DFT results

compound, space group, case, functional, lowest zone-centre optic mode frequency (negative when imaginary) [1/cm]
K4ZnP2, R-3m, -, PBEsol, 52.44
WO3, Pm-3m, +1.2% uniaxial strain along [111], r2SCAN, -282.1